A surface Ru atom (bonded to 9 Ru, and to C and Hf of the adsorbate; 0.1 Å above the adsorbate-free surface's top heavy atom; one of 2 alike) beside intact adsorbed HfCp2Me2 on clean Ru(0001) surface (coverage 0.99 per nm²) was studied in RPBE ΔSCF on r²SCAN+rVV10 geometries (remark: its lab check passed, but had no case like this; partly dissociated, with a bond stretched by over 18%), where its Ru 3d5/2 core-level binding energy relative to E_F (calibrated against one experimental peak) equals 279.71 eV and its binding energy offset of the ruthenium 3d5/2 photoemission peak from the substrate's own peak equals -0.29 eV.